DFT results

[rev-vdW-DF2] NH3 adsorbed on Ru(0001) precovered with 2.0 tmm per nm², 1.02 nm² cell, tmm: trimethylenemethane: shortest N–Ru bond length between adsorbate and surface = 2.21 angstrom, internal N-H bond length of the adsorbate = 1.03 angstrom
[vdW-DF2] SiH2(NMe2)2 adsorbed on bare RuAl(110), molecular adsorbate, areal density 1.00 nm⁻² (remark: at best metastable, as a reacted form is lower in r2SCAN+rVV10): shortest bond from adsorbate N to surface Ru = 2.27 angstrom
[r2SCAN+rVV10] nitrogen adatom on the clean RuO2 (110) surface, 0.85 adsorbates per nm² (remark: the slab's magnetism is unchecked; the slab's magnetism is probably much exaggerated; at best metastable, as a reacted form is lower in r2SCAN+rVV10): shortest bond from adsorbate N to surface Ru = 1.60 angstrom